With DFT-PBE, we obtain for orthorhombic InCuO (Cmme, orthorhombic) (P = 1.5 GPa) a theoretical band gap of 0.0 eV.
With PBE+D3(BJ), we obtain for trigonal NbW2MoSe8 (P3m1, trigonal) a cell parameter a of 3.315 Å, a lattice constant c of 25.39 Å, a calculated density of 8.167 g cm⁻³ and a ⟨dNN⟩ of 2.548 Å.